DFT results

According to r²SCAN, Ca$_{6}$W$_{2}$N$_{6}$O in No. 148 (remark: doubtful) has an average electron effective mass of 1.71 m0.
According to OFR2, InAl$_{2}$NAs$_{2}$ in No. 156 (remark: doubtful: it includes the strain energy of another functional's geometry) has an enthalpy of formation of -0.28 eV atom⁻¹.
According to GGA-PBEsol, TiFeNiGa in F-43m (remark: not the ground state) has a density of 7.978 g/cm3, an average distance from each atom to its closest neighbor of 2.504 Å, a lattice constant a of 5.782 Å and a mean distance between the gallium site and the 8 closest atoms of 2.504 Å.
According to HSE, PbMgSe2 in Pmc21 has an enthalpy of formation of -0.92 eV atom⁻¹.
According to HSE, K$_{2}$SrCd$_{2}$Te$_{4}$ in No. 12 has a theoretical E$_{g}$ (direct) of 2.118 eV.
According to HSE, cadmium selenide in No. 136 (+4.5% biaxial strain parallel to (100), zero out-of-plane strain) has a theoretical energy band gap of 1.34 eV. When unstrained CdSe (P63mc) is measured, the band gap is 1.74 eV (300 K).
At the HSE level, NbRu$_{5}$Ge$_{4}$ in No. 123 (constrained to the NbRu$_{5}$Si$_{4}$ lattice) shows a theoretical energy band gap of 0.00 eV.
According to GGA-PBEsol, Ba$_{2}$Cu$_{4}$In$_{3}$Ga in No. 115 (remark: doubtful) has a DOS within ~0.2 eV of E$_{F}$ of 0.643 states/eV per atom.
At the PET-OMAD-S (machine-learned potential) level, Sr$_{2}$Pd$_{2}$Ag in No. 127 shows a G$_{H}$ of 18.84 GPa, a Young's modulus (Voigt–Reuss–Hill average) of 50.66 GPa, a relative total energy (Immm phase taken as zero) of 84.71 meV/atom, a ν (Hill average) of 0.344, a v$_{L}$ (polycrystal) of 3.373 km/s and a transverse wave speed c$_{T}$ in a polycrystalline solid of 1.644 km/s.
According to HSE, Cd$_{5}$Sn$_{3}$ in No. 123 (remark: doubtful: it relaxed to a cell whose proportions differ from the given one's by over 8%) has a theoretical energy band gap of 0.00 eV.
According to mTASK, AuTaBr6 in R-3 (at 4 GPa) (remark: doubtful) has a m$_{h}$* (harmonic average over directions) of 0.623 m0.
At the vdW-DF-cx level, YCuO$_{3}$ in No. 221 shows a DOS within ~0.2 eV of E$_{F}$ of 0.203 states/eV per atom.